1. InAl₃P₄ (P-43m), hafnium substituting for aluminum, chemically ordered alloy: r2SCAN with HSE06 band edges + a polaron self-interaction correction (remark: spin-orbit coupling matters here, and is left out; less sure for a partly filled d or f shell; the host's gap may be too narrow; this method missed its lab check) (+1/0) charge transition level above the VBM 1.84 eV, (+1/0) charge transition level below the CBM 0.57 eV
2. Ag_i in amorphous Al₃O₃N, averaged over cells with only the lowest-energy site of each counted: HSE06 on r2SCAN geometries (remark: not checked against measurements; a learned potential made the glass) (+1/-1) charge transition level above the VBM 3.58 eV
3. SnSSe/ZrSe₂ van der Waals bilayer sliding from AbC AcB to AbC BaC stacking, upper SnSSe layer with S facing ZrSe₂, Se facing vacuum and Sn in between, atomic planes listed from the bottom, A/B/C for anions, layers strained to share one in-plane unit cell: rev-vdW-DF2 (remark: not checked against measurements; rough, as the gap is nearly or fully closed; sensitive to the choice of valence shells) interlayer adhesion energy in AbC AcB stacking 18.47 meV/Å², energy barrier for layer sliding, leaving AbC AcB stacking 22.03 meV per unit cell, areal sliding energy barrier out of AbC AcB stacking 1.796 meV/Å², energy barrier for layer sliding, leaving AbC BaC stacking 10.76 meV per unit cell, maximum interlayer shear stress for sliding out of AbC AcB stacking 389 MPa
4. diamond cubic silicon, sulfur at a substitutional site neighboring sulfur at a substitutional site, energetically preferred configuration in each charge state: r2SCAN (+2/+1) charge transition level above the VBM 0.44 eV, linear pressure coefficient of ε(+2/+1) − E_VBM -9 meV/GPa, ∂(E_CBM − ε(+2/+1))/∂P -9 meV/GPa